When TiNb7Al4C4 [P3m1] is calculated with WC+SOC, the density of states within about 0.4 eV of the Fermi energy is 0.380 states/eV per atom. When Y5Ir2 [P-1] is calculated with HSE12, the density of states within about 0.4 eV of the Fermi energy is 0.687 states/eV per atom. When In substituting for Pt in TiPtSe3Te [P3m1] (1 in 4) is calculated with HSE06+D3(BJ), the density of states within about 0.4 eV of the Fermi energy is 0.284 states/eV per atom. We ran mBEEF on silicon replacing gallium (Si_Ga) in hexagonal GaPtSr [P-6m2] (1 in 8) and found that its density of states within about 0.4 eV of the Fermi energy is 0.621 states/eV per atom. We ran HSE06 on niobium replacing molybdenum (Nb_Mo) in orthorhombic MoWTi2Te8 [Pmm2] (1 in 4) and found that its density of states within about 0.4 eV of the Fermi energy is 0.411 states/eV per atom. We ran r²SCAN on hexagonal InAuMg [P-62m] and found that its density of states within about 0.4 eV of the Fermi energy is 0.296 states/eV per atom. We ran LDA on P substituting for B in HfCo2B2 [I4/mmm] (1 in 10) and found that its density of states within about 0.4 eV of the Fermi energy is 0.472 states/eV per atom. We ran r²SCAN on tin replacing gallium (Sn_Ga) (next to 6 Ga and 6 Ti) in trigonal Ga2TaTi3N2 [P3m1] (1 in 8) and found that its density of states within about 0.4 eV of the Fermi energy is 0.437 states/eV per atom.